Calculated properties

Ag4Ba2BiSn3 [P-4m2, No. 115]
functional: r²SCAN
elastic constant (C44): 14.2 GPa

Ca3WO6 [R-3], Nb on W's site, site 3b at 0 0 0.5, in the growth that favours it most
functional: r²SCAN with HSE06 band edges
formation energy with Fermi level at valence band top (charge 0): 1.05 eV
formation energy with Fermi level at valence band top (charge -1): 2.55 eV